First-principles data

crystal  space group  theory  remark  bulk modulus [GPa]
Pd2AgZn  #123  MACE-MPA-0 (machine-learned potential)  -  120
KBa2BiO5  #71  GGA-PBEsol  -  75
AlGaSnI6  #146  SevenNet-0+D3(BJ) (machine-learned potential)  -  13
Sr2AuAs  #160  PET-MAD-S 1.6 (machine-learned potential)  -  35
Mg2SeTe  R-3m  GGA-PBEsol  -  56
Ga3Al2BP6  #156  PET-OMat-S (machine-learned potential)  -  85
Ga2Al3As5  Imm2  GGA-PBEsol  -  71
Tl5Br3I2  C2/m  GGA-PBEsol  -  17
Cd2Zn2SeTe3  #25  GGA-PBEsol  -  48
V2Cu5Pd  #21  GGA-PBEsol  not the ground state  172
Lu2TiNbGe2  #115  HSE  -  107
TiVRu2N2  Imm2  PET-OMAD-S (machine-learned potential)  doubtful: the cell is unstable against strain in DFT  242